First-principles data

CdHgSSe in P3m1, (11-20) facet, t_film = 4.2 Å / DFT-LDA / average nearest-neighbor distance ⟨dNN⟩: 2.453 Å / vertical distance between the film's topmost and bottommost nuclei: 2.716 Å / minimum nearest-neighbour distance: 2.417 Å
NaCl-type magnesium selenide, (001) facet, t_film = 8.2 Å / r²SCAN / electron affinity χ: 3.1 eV